DFT results

crystal & space group & system & functional & remark & result \\
\hline
ordered Hf$_{0.5}$Zr$_{0.5}$C & P4/mmm & - & r²SCAN & - & vibrational free energy (50 K) 68 meV/atom; vibrational free energy (100 K) 67 meV/atom; vibrational free energy (200 K) 59 meV/atom; vibrational free energy (298 K) 43 meV/atom; vibrational free energy (600 K) -39 meV/atom; vibrational free energy (1000 K) -204 meV/atom \\
Na$_{2}$P$_{2}$S$_{6}$ & P2$_{1}$/m & - & r²SCAN & - & vibrational free energy (50 K) 45 meV/atom; vibrational free energy (100 K) 41 meV/atom; vibrational free energy (200 K) 23 meV/atom; vibrational free energy (298 K) -5 meV/atom; vibrational free energy (600 K) -128 meV/atom; vibrational free energy (1000 K) -349 meV/atom \\
β-InSe & P6$_{3}$/mmc & In 3d XPS peak, reference: indium, in space group 139 & r²SCAN & - & binding energy from the valence band top 444.42 eV; binding energy shift 0.52 eV; initial state part of the shift -0.27 eV; screening part of the shift 0.79 eV \\
B$_{6}$Ba$_{7}$O$_{18}$Pd & R$\bar{3}$ & n-type carriers & r²SCAN+SOC & The electrons are so heavy that they may hop rather than move in bands, which the calculation assumes & highest power factor over relaxation time (300 K) 0.59 ×10¹⁰ W/(m K² s); highest power factor over relaxation time (600 K) 0.32 ×10¹⁰ W/(m K² s); highest power factor over relaxation time (900 K) 0.22 ×10¹⁰ W/(m K² s) \\
Sr3CdIrO6 & R-3c & - & r²SCAN & - & nearest neighbours (Ir–O) 2.03 Å; nearest neighbours (Cd–O) 2.34 Å; nearest neighbours (Sr–O) 2.54 Å \\
In$_{11}$La$_{5}$Ni$_{6}$ & Cmmm & - & r²SCAN & - & rms displacement along one axis at 298 K (La) 0.091 Å; rms displacement along one axis at 298 K (Ni) 0.100 Å; rms displacement along one axis at 298 K (In) 0.092 Å \\
ordered Ba$_{0.5}$Sr$_{0.5}$TiO$_{3}$ & I4mm & Sr 3d5/2 XPS peak & HSE & - & binding energy from the valence band top 129.99 eV \\
Al$_{4}$As$_{4}$CdSe & R3m & n-type carriers & HSE06+SOC & - & highest power factor over relaxation time (300 K) 9.0 ×10¹⁰ W/(m K² s); highest power factor over relaxation time (600 K) 24 ×10¹⁰ W/(m K² s); highest power factor over relaxation time (900 K) 41 ×10¹⁰ W/(m K² s) \\
CCr$_{3}$Nb$_{3}$ & Fd$\bar{3}$m & free holes & r²SCAN+SOC & The undoped crystal's own electrons and holes change the coefficient by 10 μV/K or more up to 10²¹ per cm³ at 300 K, up to 10²¹ at 600 K and up to 10²¹ at 900 K, and the second set's often at heavier doping and lower temperature too. Those values, of which some even have their sign reversed, hang on the overlap, and on giving electrons and holes the same relaxation time. r2SCAN can close a real gap. HSE06 gives these bands no gap & highest power factor over relaxation time (300 K) 1.1 ×10¹⁰ W/(m K² s); highest power factor over relaxation time (600 K) 0.20 ×10¹⁰ W/(m K² s) \\
BLaPt$_{2}$ & P6$_{2}$22 & n-type carriers & r²SCAN+SOC & The undoped crystal's own electrons and holes change the coefficient by 10 μV/K or more up to 10²¹ per cm³ at 300 K, up to 10²¹ at 600 K and up to 10²¹ at 900 K, and the second set's often at heavier doping and lower temperature too. Those values hang on the overlap, and on giving electrons and holes the same relaxation time. r2SCAN can close a real gap. HSE06 gives these bands no gap & highest power factor over relaxation time (300 K) 0.013 ×10¹⁰ W/(m K² s); highest power factor over relaxation time (600 K) 0.19 ×10¹⁰ W/(m K² s); highest power factor over relaxation time (900 K) 0.54 ×10¹⁰ W/(m K² s) \\
K2Ni3S4 & Fddd & - & r²SCAN & - & rms displacement at 298 K (K, a) 0.159 Å; rms displacement at 298 K (K, b) 0.155 Å; rms displacement at 298 K (K, c) 0.156 Å; rms displacement at 298 K (Ni, a) 0.108 Å; rms displacement at 298 K (Ni, b) 0.109 Å; rms displacement at 298 K (Ni, c) 0.123 Å \\
CaIn$_{5}$O$_{8}$ & F$\bar{4}$3m & - & r²SCAN & - & highest phonon energy 73 meV \\
ordered Hg$_{0.25}$Cd$_{0.75}$S & P$\bar{4}$3m & free holes & HSE06+SOC & - & Seebeck coefficient at 600 K (doping 1e+18 per cm³) 676 μV/K; Seebeck coefficient at 600 K (doping 1e+19 per cm³) 478 μV/K; Seebeck coefficient at 600 K (doping 1e+20 per cm³) 283 μV/K; Seebeck coefficient at 600 K (doping 1e+21 per cm³) 113 μV/K \\
BaGaAlTe4 & P4/nbm & at 600 K & r²SCAN+rVV10 & - & lattice thermal conductivity within one 100 nm grain (a) 0.61 W/(m K); lattice thermal conductivity within one 100 nm grain (b) 0.61 W/(m K); lattice thermal conductivity within one 100 nm grain (c) 0.91 W/(m K) \\
LaZn$_{5}$ & P6/mmm & - & r²SCAN & - & highest mode slope 5.2 cm-1/GPa; highest mode Gruneisen parameter 1.94; least Gruneisen parameter of modes from 50 cm-1 1.2; bulk modulus 80 GPa \\
TiAl3 & I4/mmm & - & r²SCAN & - & vibrational free energy (50 K) 50 meV/atom; vibrational free energy (100 K) 49 meV/atom; vibrational free energy (200 K) 40 meV/atom; vibrational free energy (298 K) 22 meV/atom; vibrational free energy (600 K) -72 meV/atom; vibrational free energy (1000 K) -255 meV/atom \\